Calculated properties

1. Br₄CaI₂Th [C2]: rVV10 (remark: doubtful) directionally averaged hole effective mass (harmonic mean) 1.894 m_0
2. AlGaIn₂Se₄ [P1]: DFT-LDA (remark: doubtful: it relaxed to a cell whose proportions differ from the given one's by over 8%) directionally averaged hole effective mass (harmonic mean) 0.493 m_0, highest zone-center phonon frequency of the computed cell 374.8 cm⁻¹
3. ordered Mg₀.₅Cd₀.₅O [I4̄2d]: GGA-PBEsol directionally averaged hole effective mass (harmonic mean) 0.820 m_0, Voigt–Reuss–Hill shear modulus 30.34 GPa, Young's modulus E in the Hill approximation 83.56 GPa, ΔE relative to R3̄m 47.92 meV/atom, Poisson's ratio from the Hill-averaged bulk and shear moduli 0.377
4. Ga4Al2As3P3 [P3m1]: GGA-PBEsol directionally averaged hole effective mass (harmonic mean) 0.226 m_0, Voigt–Reuss–Hill shear modulus 45.00 GPa, Young's modulus E in the Hill approximation 113.0 GPa, elastic stiffness coefficient c11 142.8 GPa, elastic stiffness coefficient c12 50.22 GPa
5. GaIn₂LaO₆ [R3̄]: DFT-LDA (remark: doubtful) directionally averaged hole effective mass (harmonic mean) 1.672 m_0
6. In₂LaO₆Sc [R3̄]: GGA-PBEsol (remark: doubtful) directionally averaged hole effective mass (harmonic mean) 2.363 m_0
7. NaSnAlF6 [P1]: SG4 directionally averaged hole effective mass (harmonic mean) 2.251 m_0
8. CaCdOTe [P6₃mc]: GGA-PBEsol directionally averaged hole effective mass (harmonic mean) 0.243 m_0, Voigt–Reuss–Hill shear modulus 22.84 GPa, Young's modulus E in the Hill approximation 59.80 GPa, elastic stiffness coefficient c11 85.90 GPa, elastic stiffness coefficient c12 40.41 GPa
9. AsBePSn [I2₁2₁2₁]: GGA-PBEsol directionally averaged hole effective mass (harmonic mean) 0.179 m_0, Voigt–Reuss–Hill shear modulus 46.66 GPa, Young's modulus E in the Hill approximation 115.2 GPa, Poisson's ratio from the Hill-averaged bulk and shear moduli 0.235, aggregate compressional wave velocity VP 5.358 km s⁻¹, transverse sound velocity vt of the polycrystalline aggregate 3.154 km s⁻¹
10. I₃RbV [P6₃/mmc]: GGA-PBEsol (remark: not the ground state; doubtful) directionally averaged hole effective mass (harmonic mean) 2.780 m_0
11. Cs₂HgSe [Fm3̄m]: mBEEF (remark: doubtful) directionally averaged hole effective mass (harmonic mean) 1.332 m_0
12. CsGaSe2 [C2/c]: r2SCAN meta-GGA directionally averaged hole effective mass (harmonic mean) 1.538 m_0
13. ScGaIn2S6 [Pm]: GGA-PBEsol (remark: doubtful) directionally averaged hole effective mass (harmonic mean) 0.822 m_0
14. NaScPoTe [R-3m]: r2SCAN meta-GGA directionally averaged hole effective mass (harmonic mean) 0.252 m_0
15. CdMg₂O₂S [Cm]: r2SCAN meta-GGA (remark: doubtful) directionally averaged hole effective mass (harmonic mean) 0.655 m_0
16. BaCa2PSb [P4mm]: r2SCAN meta-GGA directionally averaged hole effective mass (harmonic mean) 1.250 m_0